{"compound": "amorphous InGaZnO4 (cooled at 270 K/ps)", "system": "Zn atom (bonded to 4 O; to 5 O without the defect; 2.59 Å from the defect) at an O vacancy (charge 0; the missing O was bonded to 1 In, 2 Ga and 1 Zn; nearest metals In at 1.2 Å, Ga at 1.7 Å, Ga at 2.3 Å, Zn at 2.6 Å and In at 3.6 Å)", "method": "HSE06 on r²SCAN geometries", "remark": "such values missed their lab check; a learned potential made the glass", "electric quadrupole interaction constant C_Q(⁶⁷Zn) [MHz]": 19.8}